Simulation summary

gaseous TeH(NEt2) (name: (diethylamido)hydridotellurium) was studied in ωB97M-V//ωB97X-D3(BJ), where its Te 5p weight in the hole orbital created by vertical ionization equals 91 % and its rms radius of the hole orbital for vertical ionization equals 1.7 angstrom.